Relaxed structures from a DFT study of Mn on In's site at the P core of the Lomer edge dislocation in InP (F-43m)

They can include metastable forms and reference structures, such as a clean host or a free molecule. Learned potentials proposed many of the starting structures, and made any amorphous part.

The defect in the dipole's cell (In279MnP280, charge +2, net moment 3.2 μB), relaxed in r2SCAN:
560
Lattice="20.6708 -20.9767 -2.0937 20.6722 20.9767 2.0832 0 0 16.707" pbc="T T T"
In 20.711 -18.759 -0.006
P 22.87 -17.253 -0.007
P 18.735 -17.209 -0.006
In 21.272 -12.772 -0.007
In 25.408 -12.794 -0.007
In 17.219 -12.663 -0.005
In 13.136 -12.465 -0.004
P 23.352 -11.259 -0.007
P 27.556 -11.332 -0.006
P 19.284 -11.203 -0.007
P 11.024 -11.11 -0.003
P 15.239 -11.115 -0.005
In 8.932 -6.959 -0.002
In 13.111 -6.959 -0.005
In 17.2 -6.838 -0.008
In 21.21 -6.739 -0.007
In 25.374 -6.722 -0.006
In 29.629 -6.61 -0.005
In 33.761 -6.61 -0.006
P 11.022 -5.597 -0.004
P 6.94 -5.438 0
P 15.104 -5.436 -0.006
P 19.122 -5.222 -0.007
P 23.235 -5.219 -0.007
P 27.423 -5.167 -0.001
P 35.967 -5.168 -0.002
In 9.611 -1.284 -0.003
In 12.429 -1.285 -0.004
In 1.575 -0.758 0
In 5.733 -0.827 -0.001
In 16.308 -0.826 -0.005
In 20.469 -0.757 -0.006
In 24.688 -0.732 -0.003
In 28.968 -0.678 0.03
In 34.424 -0.678 0.029
In 38.702 -0.732 -0.006
P 31.695 -5.011 0.083
P 20.242 -20.203 2.082
In 23.133 -15.776 2.082
In 19.012 -15.748 2.082
P 25.291 -14.309 2.081
P 21.115 -14.247 2.082
P 17.121 -14.09 2.083
In 19.306 -9.758 2.081
In 23.375 -9.754 2.081
In 27.563 -9.773 2.08
In 31.695 -9.775 2.08
In 11.023 -9.714 2.085
In 15.234 -9.72 2.083
P 8.915 -8.352 2.086
P 13.132 -8.352 2.084
P 17.271 -8.255 2.081
P 21.314 -8.217 2.081
P 25.453 -8.246 2.08
P 29.624 -8.185 2.08
In 11.02 -4.214 2.085
In 7.028 -4.025 2.088
In 15.013 -4.025 2.082
In 18.899 -3.76 2.081
In 23.019 -3.733 2.081
In 27.292 -3.633 2.08
In 36.099 -3.633 2.079
Mn 31.696 -3.476 2.08
P 9.099 -2.625 2.086
P 12.942 -2.625 2.085
P 5.263 -2.261 2.087
P 16.779 -2.26 2.083
P 20.87 -2.21 2.082
P 25.04 -2.203 2.081
P 38.349 -2.204 2.078
P 29.406 -2.147 2.08
P 33.984 -2.147 2.079
In 8.535 2.032 2.086
In 13.507 2.031 2.085
In 4.226 2.199 2.087
In 17.818 2.199 2.084
In 22.006 2.217 2.082
In 26.101 2.244 2.081
In 37.29 2.245 2.078
In 29.922 2.742 2.079
In 33.47 2.742 2.08
P 11.022 3.239 2.086
P 6.482 3.613 2.086
P 15.562 3.611 2.085
P 19.846 3.722 2.084
P 23.983 3.766 2.083
P 27.814 4.063 2.081
P 35.577 4.063 2.079
P 31.696 4.462 2.08
In 8.949 8.039 2.086
In 13.097 8.039 2.085
In 17.309 8.181 2.085
In 21.446 8.203 2.084
In 25.499 8.314 2.082
In 29.583 8.511 2.08
P 11.023 9.627 2.086
P 15.162 9.643 2.086
P 19.365 9.715 2.085
P 23.434 9.772 2.084
P 27.48 9.861 2.082
In 25.517 14.138 2.084
In 21.507 14.236 2.084
In 17.345 14.254 2.087
P 19.482 15.756 2.085
P 23.595 15.753 2.084
P 31.695 -5.011 4.077
In 28.968 -0.678 4.131
In 34.424 -0.678 4.129
In 20.71 -18.76 4.17
P 22.869 -17.253 4.17
P 18.734 -17.21 4.171
In 21.271 -12.772 4.17
In 25.408 -12.794 4.169
In 17.219 -12.663 4.171
In 13.136 -12.465 4.172
P 23.352 -11.259 4.169
P 27.555 -11.333 4.167
P 19.284 -11.203 4.17
P 11.024 -11.11 4.173
P 15.238 -11.115 4.171
In 8.932 -6.959 4.175
In 13.111 -6.959 4.173
In 17.2 -6.838 4.169
In 21.21 -6.739 4.169
In 25.374 -6.722 4.167
In 29.629 -6.61 4.165
In 33.761 -6.61 4.164
P 11.022 -5.597 4.174
P 6.94 -5.438 4.176
P 15.104 -5.436 4.171
P 19.122 -5.222 4.17
P 23.235 -5.219 4.168
P 27.423 -5.167 4.162
P 35.967 -5.168 4.161
In 9.611 -1.284 4.175
In 12.429 -1.284 4.174
In 1.575 -0.758 4.176
In 5.733 -0.827 4.176
In 16.308 -0.826 4.172
In 20.469 -0.757 4.17
In 24.688 -0.732 4.165
In 38.702 -0.732 4.163
P 7.978 0.616 4.174
P 14.064 0.616 4.173
P 3.769 0.752 4.175
P 18.275 0.751 4.172
P 22.475 0.774 4.171
P 26.698 0.83 4.169
P 36.693 0.831 4.165
P 30.578 1.36 4.165
P 32.813 1.36 4.166
In 11.023 4.846 4.174
In 6.669 5.118 4.174
In 15.376 5.117 4.173
In 19.583 5.2 4.172
In 23.707 5.227 4.171
In 27.698 5.493 4.168
In 35.694 5.493 4.166
In 31.696 5.81 4.167
P 8.923 6.465 4.174
P 13.123 6.465 4.174
P 17.426 6.666 4.173
P 21.602 6.727 4.173
P 25.598 6.885 4.17
P 29.591 7.126 4.169
P 33.801 7.126 4.167
In 15.155 11.204 4.173
In 19.342 11.221 4.173
In 23.412 11.218 4.172
In 27.483 11.256 4.17
P 17.265 12.729 4.173
P 25.447 12.72 4.172
P 13.094 12.791 4.173
P 21.403 12.758 4.172
In 19.699 17.243 4.172
In 23.815 17.215 4.172
P 21.846 18.765 4.171
P 29.622 -8.19 6.249
In 27.274 -3.659 6.248
In 36.117 -3.66 6.246
In 31.696 -3.548 6.204
P 29.369 -2.116 6.246
P 34.022 -2.116 6.245
In 29.92 2.743 6.247
In 33.471 2.742 6.248
P 20.238 -20.204 6.259
In 23.132 -15.777 6.258
In 19.011 -15.75 6.259
P 25.29 -14.309 6.257
P 21.114 -14.248 6.258
P 17.121 -14.09 6.26
In 19.305 -9.758 6.258
In 23.374 -9.755 6.257
In 27.558 -9.778 6.255
In 31.695 -9.781 6.256
In 11.023 -9.714 6.262
In 15.234 -9.72 6.26
P 8.915 -8.352 6.263
P 13.132 -8.351 6.261
P 17.27 -8.255 6.258
P 21.314 -8.217 6.258
P 25.452 -8.246 6.255
In 11.02 -4.212 6.263
In 7.028 -4.025 6.265
In 15.013 -4.025 6.259
In 18.901 -3.76 6.258
In 23.02 -3.734 6.255
P 9.098 -2.624 6.264
P 12.943 -2.625 6.262
P 5.262 -2.261 6.264
P 16.78 -2.26 6.26
P 20.873 -2.21 6.258
P 25.044 -2.202 6.255
P 38.345 -2.202 6.253
In 8.534 2.031 6.263
In 13.508 2.031 6.262
In 4.225 2.199 6.264
In 17.819 2.198 6.261
In 22.007 2.217 6.258
In 26.104 2.244 6.254
In 37.288 2.244 6.251
P 11.022 3.238 6.262
P 6.481 3.613 6.263
P 15.563 3.611 6.261
P 19.848 3.722 6.261
P 23.985 3.765 6.26
P 27.814 4.064 6.257
P 35.577 4.064 6.255
P 31.696 4.461 6.255
In 8.949 8.039 6.262
In 13.097 8.039 6.262
In 17.309 8.181 6.261
In 21.446 8.203 6.261
In 25.499 8.314 6.258
In 29.583 8.512 6.257
P 11.023 9.627 6.261
P 15.162 9.643 6.26
P 19.366 9.715 6.261
P 23.434 9.772 6.26
P 27.48 9.861 6.259
In 25.517 14.138 6.261
In 21.507 14.236 6.261
In 17.345 14.254 6.259
P 19.482 15.756 6.26
P 23.595 15.753 6.26
In 20.708 -18.761 8.348
P 22.867 -17.254 8.347
P 18.731 -17.212 8.348
In 21.271 -12.772 8.346
In 25.407 -12.796 8.345
In 17.219 -12.663 8.348
In 13.135 -12.466 8.349
P 23.351 -11.259 8.345
P 27.555 -11.334 8.344
P 19.283 -11.203 8.347
P 15.238 -11.115 8.348
In 13.11 -6.958 8.349
In 17.2 -6.838 8.346
In 21.209 -6.739 8.346
In 25.366 -6.728 8.344
In 29.591 -6.643 8.341
In 33.799 -6.644 8.34
P 15.104 -5.436 8.347
P 19.122 -5.221 8.346
P 23.235 -5.218 8.345
P 27.417 -5.168 8.343
P 35.973 -5.169 8.342
P 31.695 -5.053 8.337
In 12.427 -1.282 8.35
In 16.309 -0.826 8.348
In 20.472 -0.758 8.347
In 24.69 -0.735 8.344
In 28.976 -0.661 8.334
In 34.416 -0.661 8.333
In 38.7 -0.735 8.341
P 14.066 0.615 8.35
P 18.277 0.75 8.349
P 22.479 0.773 8.347
P 26.702 0.828 8.345
P 36.689 0.829 8.341
P 30.579 1.371 8.343
P 32.812 1.371 8.343
In 15.377 5.116 8.35
In 19.584 5.199 8.349
In 23.708 5.226 8.348
In 27.698 5.493 8.344
In 35.694 5.494 8.343
In 31.696 5.809 8.343
P 13.123 6.463 8.35
P 17.427 6.666 8.349
P 21.603 6.727 8.349
P 25.598 6.885 8.347
P 29.592 7.125 8.345
P 33.8 7.126 8.344
In 15.16 11.198 8.348
In 19.343 11.22 8.349
In 23.412 11.218 8.349
In 27.483 11.256 8.347
P 17.266 12.729 8.348
P 25.447 12.72 8.349
P 13.096 12.786 8.342
P 21.403 12.758 8.349
In 19.697 17.242 8.347
In 23.814 17.215 8.348
P 21.843 18.765 8.347
P 11.024 -11.11 8.35
In 8.932 -6.958 8.351
P 11.022 -5.596 8.351
P 6.94 -5.437 8.353
In 9.613 -1.281 8.352
In 1.572 -0.759 8.353
In 5.732 -0.827 8.352
P 7.976 0.616 8.351
P 3.766 0.751 8.352
In 11.023 4.845 8.351
In 6.668 5.117 8.351
P 8.922 6.464 8.35
P 20.238 -20.204 10.437
In 23.132 -15.777 10.435
In 19.01 -15.75 10.436
P 25.29 -14.309 10.434
P 21.114 -14.248 10.435
P 17.121 -14.09 10.437
In 19.305 -9.758 10.435
In 23.373 -9.756 10.434
In 27.555 -9.783 10.434
In 11.023 -9.714 10.439
In 15.234 -9.72 10.436
P 8.915 -8.352 10.44
P 13.132 -8.351 10.438
P 17.27 -8.254 10.435
P 21.314 -8.216 10.434
P 25.451 -8.247 10.434
P 29.622 -8.195 10.434
In 11.02 -4.21 10.439
In 7.027 -4.025 10.442
In 15.013 -4.024 10.435
In 18.901 -3.76 10.435
In 23.02 -3.734 10.434
In 27.27 -3.662 10.434
In 36.121 -3.662 10.433
In 31.696 -3.515 10.433
P 9.097 -2.624 10.44
P 12.944 -2.624 10.438
P 5.261 -2.261 10.441
P 16.781 -2.26 10.437
P 20.874 -2.21 10.435
P 25.045 -2.202 10.435
P 38.344 -2.202 10.432
P 29.366 -2.114 10.434
P 34.024 -2.114 10.433
In 8.533 2.031 10.439
In 13.509 2.03 10.438
In 4.223 2.198 10.44
In 17.82 2.198 10.437
In 22.009 2.216 10.436
In 26.107 2.242 10.435
In 37.285 2.243 10.432
In 29.92 2.747 10.433
In 33.471 2.747 10.433
P 11.022 3.237 10.439
P 6.48 3.613 10.439
P 15.564 3.611 10.438
P 19.849 3.721 10.437
P 23.987 3.763 10.436
P 27.813 4.065 10.434
P 35.578 4.065 10.432
P 31.696 4.464 10.433
In 8.948 8.036 10.439
In 13.098 8.036 10.438
In 17.31 8.18 10.438
In 21.447 8.203 10.438
In 25.499 8.314 10.435
In 29.584 8.511 10.434
P 11.023 9.624 10.437
P 15.163 9.641 10.437
P 19.366 9.715 10.438
P 23.434 9.772 10.437
P 27.481 9.861 10.435
In 25.517 14.138 10.438
In 17.353 14.248 10.437
In 21.508 14.236 10.437
P 19.483 15.758 10.437
P 23.595 15.753 10.437
In 20.71 -18.76 12.525
P 22.869 -17.253 12.523
P 18.734 -17.21 12.524
In 21.271 -12.772 12.523
In 25.407 -12.796 12.523
In 17.219 -12.663 12.525
In 13.136 -12.465 12.526
P 23.352 -11.259 12.523
P 27.555 -11.334 12.524
P 19.284 -11.203 12.523
P 11.024 -11.11 12.527
P 15.239 -11.115 12.525
In 8.932 -6.958 12.528
In 13.111 -6.958 12.526
In 17.199 -6.838 12.523
In 21.209 -6.739 12.523
In 25.366 -6.728 12.524
In 29.591 -6.643 12.527
In 33.799 -6.644 12.526
P 11.022 -5.596 12.527
P 6.94 -5.437 12.53
P 15.104 -5.436 12.524
P 19.122 -5.221 12.523
P 23.235 -5.218 12.524
P 27.417 -5.168 12.525
P 35.973 -5.169 12.524
P 31.695 -5.053 12.529
In 9.613 -1.281 12.528
In 12.427 -1.282 12.526
In 1.572 -0.759 12.531
In 5.731 -0.827 12.529
In 16.309 -0.826 12.525
In 20.472 -0.758 12.524
In 24.69 -0.735 12.526
In 28.976 -0.661 12.534
In 34.416 -0.661 12.532
In 38.7 -0.735 12.523
P 7.976 0.616 12.528
P 14.066 0.615 12.527
P 3.766 0.751 12.529
P 18.277 0.75 12.526
P 22.479 0.773 12.525
P 26.702 0.828 12.525
P 36.689 0.829 12.522
P 30.579 1.371 12.523
P 32.812 1.371 12.524
In 11.023 4.844 12.527
In 6.668 5.116 12.528
In 15.377 5.115 12.527
In 19.584 5.199 12.526
In 23.708 5.226 12.524
In 27.698 5.493 12.524
In 35.694 5.493 12.522
In 31.696 5.809 12.524
P 8.922 6.463 12.527
P 13.123 6.463 12.527
P 17.427 6.665 12.526
P 21.603 6.727 12.526
P 25.598 6.885 12.524
P 29.592 7.125 12.523
P 33.8 7.126 12.521
In 11.024 11.188 12.527
In 15.164 11.193 12.527
In 19.345 11.219 12.526
In 23.412 11.218 12.526
In 27.483 11.257 12.524
P 17.266 12.728 12.526
P 25.447 12.721 12.526
P 13.096 12.781 12.527
P 21.403 12.758 12.526
In 19.697 17.241 12.526
In 23.813 17.215 12.525
P 21.842 18.765 12.525
P 20.242 -20.203 14.613
In 23.133 -15.776 14.612
In 19.012 -15.749 14.613
P 25.291 -14.309 14.612
P 21.115 -14.247 14.612
P 17.121 -14.09 14.613
In 19.305 -9.758 14.611
In 23.374 -9.755 14.611
In 27.558 -9.778 14.613
In 31.694 -9.782 14.61
In 11.023 -9.714 14.615
In 15.234 -9.72 14.613
P 8.915 -8.352 14.616
P 13.132 -8.352 14.614
P 17.27 -8.255 14.611
P 21.314 -8.217 14.611
P 25.452 -8.246 14.613
P 29.622 -8.19 14.618
In 11.019 -4.213 14.615
In 7.027 -4.025 14.619
In 15.013 -4.024 14.612
In 18.901 -3.76 14.612
In 23.02 -3.734 14.613
In 27.274 -3.659 14.62
In 36.117 -3.66 14.619
P 9.098 -2.624 14.616
P 12.943 -2.625 14.614
P 5.262 -2.261 14.617
P 16.78 -2.26 14.614
P 20.873 -2.211 14.613
P 25.044 -2.202 14.614
P 38.345 -2.202 14.611
P 29.369 -2.116 14.622
P 34.022 -2.116 14.621
In 8.534 2.031 14.616
In 13.508 2.031 14.614
In 4.225 2.199 14.617
In 17.819 2.198 14.614
In 22.007 2.217 14.613
In 26.104 2.244 14.616
In 37.288 2.244 14.613
In 29.92 2.743 14.619
In 33.471 2.743 14.619
P 11.022 3.238 14.615
P 6.481 3.613 14.616
P 15.563 3.611 14.615
P 19.848 3.722 14.614
P 23.985 3.765 14.613
P 27.814 4.064 14.611
P 35.577 4.064 14.61
P 31.696 4.461 14.612
In 8.948 8.036 14.616
In 13.098 8.036 14.615
In 17.31 8.18 14.615
In 21.446 8.203 14.614
In 25.499 8.314 14.612
In 29.583 8.512 14.611
P 11.023 9.624 14.617
P 15.163 9.641 14.617
P 19.366 9.715 14.615
P 23.434 9.772 14.614
P 27.48 9.861 14.612
In 25.517 14.138 14.614
In 17.353 14.248 14.616
In 21.508 14.236 14.615
P 19.483 15.758 14.615
P 23.595 15.753 14.614
In 31.696 -3.548 14.662
P 7.978 0.616 16.705
P 14.064 0.615 16.703
P 3.769 0.752 16.706
P 18.275 0.751 16.703
P 22.475 0.774 16.701
P 26.698 0.83 16.701
P 36.693 0.831 16.698
P 30.578 1.36 16.701
P 32.814 1.36 16.701
In 11.023 4.846 16.704
In 6.669 5.117 16.705
In 15.376 5.116 16.704
In 19.583 5.199 16.703
In 23.707 5.227 16.701
In 27.698 5.493 16.7
In 35.694 5.493 16.699
In 31.696 5.81 16.699
P 8.923 6.464 16.705
P 13.123 6.464 16.704
P 17.426 6.666 16.704
P 21.602 6.727 16.702
P 25.598 6.885 16.701
P 29.591 7.125 16.699
P 33.801 7.126 16.698
In 15.16 11.198 16.706
In 19.343 11.22 16.704
In 23.412 11.218 16.703
In 27.483 11.257 16.7
P 17.266 12.729 16.705
P 25.447 12.72 16.702
P 13.096 12.786 16.711
P 21.403 12.758 16.703
In 19.697 17.242 16.705
In 23.814 17.215 16.703
P 21.843 18.765 16.702
